Formula, Symmetry, System, Theory, Remark, Phonon thermal conductivity degradation (T = 300 K) [%], Additional thermal resistivity at 300 K [m K/kW]
C, "Fd-3m, No. 227", "O on a lattice site, charge state -1, 1 unpaired electron, free-carrier scattering neglected, defect concentration 1 × 10²⁰ cm⁻³", r2SCAN + T-matrix and Boltzmann transport, "this method missed its lab check on dopants that give free carriers; leaves out scattering by the defect's spin or reorientation; rough, as its spin state depends on the k-points", 70, 1.0